With r²SCAN, we obtain for Ga(H2PO2)3 in R-3 a density of 2.55 g/cm³, an energy above competing phases of 33 meV/atom and a cohesive energy of 4.01 eV/atom.
Calculations on Na2CdGeO4 in Pc with r²SCAN yield a net magnetic moment of 0.0 μB/atom.
Calculations on Na3HTe in Pm-3m with r2SCAN with independent particles and r2SCAN's gap yield an electronic permittivity by independent particles of 4.48, a Abbe number of 11.0 and a spread of the onset of absorption between polarisations of 0.00 eV.
With PBEsol, we obtain for TcPd2 in Immm a formation energy of 0.0 eV/atom.